According to PBEsol+DMFT, Cr2O3 (space group Immm) (remark: not the ground state) has a largest persistent d-electron local moment in the paramagnet of 2.902 Bohr magnetons and a max. instantaneous d moment of 3.042 Bohr magnetons.
At the PBEsol+DMFT level, a neutral Cr-on-Nb antisite (Cr_Nb) in NbWCrN3 (space group Cm) (24-atom cell) shows a largest persistent d-electron local moment in the paramagnet of 3.436 Bohr magnetons and a max. instantaneous d moment of 3.627 Bohr magnetons.
At the PBEsol+DMFT level, Sc2Mn2CSi2 (space group I4/mmm) shows a largest persistent d-electron local moment in the paramagnet of 1.457 Bohr magnetons, a max. instantaneous d moment of 2.411 Bohr magnetons and a quasiparticle mass enhancement of 2.343.
According to PBEsol+DMFT, Fe5Co3PdNi (space group P4mm) has a largest persistent d-electron local moment in the paramagnet of 2.462 Bohr magnetons and a max. instantaneous d moment of 2.722 Bohr magnetons.